Calculated properties

Formula	Space group	System	Method	Result	experiment
MoCoGaC	P6₃mc	-	r2SCAN	density 8.334 g/cm³; mean distance to the nearest neighbour 2.131 Å; lattice constant a 2.983 Å; lattice constant c 12.24 Å; shortest distance from Mo to another atom 2.121 Å	-
VHg₂	I4/mmm	-	PBEsol	density 13.89 g/cm³; mean distance to the nearest neighbour 2.847 Å; lattice constant a 2.925 Å; lattice constant c 12.64 Å; mean distance from the Hg site to its 10 nearest neighbours 2.943 Å	-
mercuric sulfide (HgS)	P4₂/mnm	-	r2SCAN	density 7.027 g/cm³; mean distance to the nearest neighbour 2.518 Å; lattice constant a 7.212 Å; lattice constant c 4.227 Å; shortest distance from Hg to another atom 2.518 Å	HgS (phase not stated): density = 7.73 g/cm³
FeRhPdMn	I4̄m2	-	PBEsol	density 10.08 g/cm³; mean distance to the nearest neighbour 2.617 Å; lattice constant a 3.865 Å; lattice constant c 7.062 Å; mean distance from the Rh site to its 12 nearest neighbours 2.656 Å	-
La₆GdSe₈	Fm3̄m	-	PBEsol	density 6.260 g/cm³; mean distance to the nearest neighbour 2.962 Å; lattice constant a 11.98 Å; mean distance from the Gd site to its 6 nearest neighbours 2.923 Å	-
AgAlTe2	Pna21	-	HSE06	density 5.244 g/cm³; mean distance to the nearest neighbour 2.664 Å; lattice constant a 7.561 Å; lattice constant b 8.964 Å; lattice constant c 7.290 Å; mean distance from the Te site to its 4 nearest neighbours 2.721 Å	-
aluminium arsenide (AlAs)	Cmcm	-	PBEsol	density 4.677 g/cm³; mean distance to the nearest neighbour 2.618 Å; lattice constant a 5.258 Å; lattice constant b 5.254 Å; lattice constant c 5.240 Å; mean distance from the As site to its 5 nearest neighbours 2.624 Å	AlAs (zincblende, F-43m): density = 3.76 g/cm³
tin monotelluride (SnTe)	P6₃/mmc	starting prototype: wurtzite	r2SCAN	density 5.065 g/cm³; mean distance to the nearest neighbour 3.111 Å; lattice constant a 5.388 Å; lattice constant c 6.423 Å; shortest distance from Sn to another atom 3.111 Å	SnTe (Fm-3m): density = 6.45 g/cm³ (298 K)
NbMoRuIr	F4̄3m	-	PBEsol	density 13.27 g/cm³; mean distance to the nearest neighbour 2.696 Å; lattice constant a 6.226 Å; mean distance from the Ir site to its 8 nearest neighbours 2.696 Å	-
SnAsO₄F	C2/m	-	HSE06	density 4.537 g/cm³; mean distance to the nearest neighbour 1.779 Å; lattice constant a 8.550 Å; lattice constant b 6.589 Å; lattice constant c 8.273 Å; β of the conventional cell 119.7 °	-
C₁₆H₂₄F₄CuN₂	C2	-	HSE06+D3	density 1.548 g/cm³; mean distance to the nearest neighbour 1.157 Å; lattice constant a 9.724 Å; lattice constant b 6.355 Å; lattice constant c 13.36 Å; β of the conventional cell 94.14 °	-
AgNCO	P-1	-	r2SCAN+D3(BJ)	density 4.215 g/cm³; mean distance to the nearest neighbour 1.439 Å; lattice constant a 5.685 Å; lattice constant b 6.523 Å; lattice constant c 6.550 Å	-